DFT results

compound  system  method  lowest optical phonon at the zone centre (negative if imaginary) [cm⁻¹]
cadmoselite (cadmium selenide)  uniaxial strain ∥ [0001]: -3%  PBEsol  30.96